| compound | symmetry | case | theory | result |
|---|---|---|---|---|
| VPt₂Au intermetallic | P4/mmm | - | DFT (r2SCAN) | asymmetry parameter η of the V EFG tensor 0.36; Pt-site Vzz 10.3 ×10²¹ V/m²; asymmetry parameter η of the Pt EFG tensor 0.45 |
| Ni₂Pd₃Pt₂ intermetallic | C2/m | - | DFT (r2SCAN) | asymmetry parameter η of the Ni EFG tensor 0.03; Pt-site Vzz 3.00 ×10²¹ V/m²; asymmetry parameter η of the Pt EFG tensor 0.02 |
| Ca₂YZn intermetallic | P4mm | - | DFT (r2SCAN) | asymmetry parameter η of the Y EFG tensor 0.00; asymmetry parameter η of the Zn EFG tensor 0.00 |
| Ba₄AgIn intermetallic | P4/mmm | - | DFT (r2SCAN) | asymmetry parameter η of the Ag EFG tensor 0.00; asymmetry parameter η of the In EFG tensor 0.00 |
| Rh₂AuBi₂ intermetallic | P4/mbm | - | DFT (r2SCAN) | asymmetry parameter η of the Rh EFG tensor 0.56; Au-site Vzz 19.6 ×10²¹ V/m²; asymmetry parameter η of the Au EFG tensor 0.00; magnitude of CQ(Au) 260 MHz; highest ν_NQR(Au) 130 MHz |
| Rh₂Ir intermetallic | Immm | - | DFT (r2SCAN) | asymmetry parameter η of the Rh EFG tensor 0.12; Ir-site Vzz -3.27 ×10²¹ V/m²; asymmetry parameter η of the Ir EFG tensor 0.21; magnitude of CQ(Ir) 64.6 MHz; highest ν_NQR(Ir) 32.5 MHz |
| CoPdPt | C2/m | - | DFT (r2SCAN) | asymmetry parameter η of the Pd EFG tensor 0.14 |
| CrNiRhPt intermetallic | Pmmm | - | DFT (r2SCAN) | asymmetry parameter η of the Cr EFG tensor 0.46; asymmetry parameter η of the Ni EFG tensor 0.10 |
| Mg3PtIn3 | P63/mmc | - | DFT (r2SCAN) | asymmetry parameter η of the In EFG tensor 0.05 |
| barium silver antimonide (Ba₂AgSb) | Amm2 | Mössbauer signal from 121Sb nuclei | r2SCAN+rVV10 | asymmetry parameter η of the Sb EFG tensor 0.17 |
| Co2Ru2Ir5 | P-1 | - | DFT (r2SCAN) | asymmetry parameter η of the Ru EFG tensor 0.05 |
| silver iridium fluoride (AgIrF₇) | Pnma | - | DFT (r2SCAN) | asymmetry parameter η of the Ag EFG tensor 0.15; Ir-site Vzz 27.2 ×10²¹ V/m²; asymmetry parameter η of the Ir EFG tensor 0.02; magnitude of CQ(Ir) 537 MHz; highest ν_NQR(Ir) 269 MHz |
| lanthanum iridium indium silicide (La₃IrIn₃Si₂) | P-62m | - | DFT (r2SCAN) | asymmetry parameter η of the La EFG tensor 0.77; Ir-site Vzz 8.26 ×10²¹ V/m²; asymmetry parameter η of the Ir EFG tensor 0.00 |
| Fe₂Co₃Ir₂ intermetallic | C2/m | - | DFT (r2SCAN) | asymmetry parameter η of the Fe EFG tensor 0.08; Ir-site Vzz 4.01 ×10²¹ V/m²; asymmetry parameter η of the Ir EFG tensor 0.81; magnitude of CQ(Ir) 79.1 MHz; highest ν_NQR(Ir) 43.7 MHz |
| yttrium tin silicide (Y₅SnSi₂) | I4/mcm | Mössbauer signal from 119Sn nuclei | DFT (r2SCAN) | asymmetry parameter η of the Sn EFG tensor 0.00 |
| platinum gallium silicide (Pt₂GaSi) | Pmmn | - | DFT (r2SCAN) | asymmetry parameter η of the Si EFG tensor 0.18 |
| Ba6AgP | P-31c | - | DFT (r2SCAN) | asymmetry parameter η of the P EFG tensor 0.00 |
| ScNiPt₂ intermetallic | I4/mmm | - | DFT (r2SCAN) | asymmetry parameter η of the Sc EFG tensor 0.06; Ni-site Vzz -9.45 ×10²¹ V/m²; asymmetry parameter η of the Ni EFG tensor 0.67 |
| Pd₂PtAg intermetallic | Cmmm | - | DFT (r2SCAN) | asymmetry parameter η of the Ag EFG tensor 0.31 |
| CoNi₂Ir intermetallic | Pmm2 | - | DFT (r2SCAN) | asymmetry parameter η of the Co EFG tensor 0.68; Ir-site Vzz -8.42 ×10²¹ V/m²; asymmetry parameter η of the Ir EFG tensor 0.40 |
| cobalt aluminum iridium oxide (CoAlIrO₆) | P-31c | - | r2SCAN+U | asymmetry parameter η of the Co EFG tensor 0.53 |
| Bi2PdIrO8 | P2/m | - | DFT (r2SCAN) | asymmetry parameter η of the Bi EFG tensor 0.16; Ir-site Vzz 10.7 ×10²¹ V/m²; asymmetry parameter η of the Ir EFG tensor 0.41 |
| La₆Co₂Pt intermetallic | P-31m | - | r2SCAN+rVV10 | asymmetry parameter η of the La EFG tensor 0.38 |
| Sr₃LaAu₄ intermetallic | Im-3m | - | DFT (r2SCAN) | asymmetry parameter η of the Au EFG tensor 0.00; magnitude of CQ(Au) 37.3 MHz; highest ν_NQR(Au) 18.6 MHz |